First-principles data

| formula | space group | case | method | formation energy with Fermi level at valence band top (charge +3) [eV] | formation energy with Fermi level at valence band top (charge +1) [eV] | formation energy with Fermi level at valence band top (charge 0) [eV] | formation energy with Fermi level at valence band top (charge -1) [eV] |
|---|---|---|---|---|---|---|---|
| YMgInS4 | Imma | Li on Mg's site, in the growth that favours it most | r2SCAN with HSE06 band edges | -0.03 | 1.47 | 1.36 | 1.97 |